| Compound | Case | Theory | Remark | Average static dielectric constant | out-of-plane εs | Static κ along the a axis | Total (electronic + ionic) dielectric constant along b | Static dielectric constant along c |
|---|---|---|---|---|---|---|---|---|
| (001)-oriented TiO₂/ZrO₂ superlattice in the rutile structure | 3 and 3 cation planes in turn, stress-free, space group Amm2, the ideal rutile cell's axes a ≤ b, single domain at 0 K and fixed strain | r2SCAN+rVV10 with PBEsol's Born charges and ε∞ | this method missed its lab check; the cell is polar, so this may be a frozen ferroelectric's response; undoped rutile TiO2 comes out much too soft | 226 | 78.5 | 299 | 299 | 78.5 |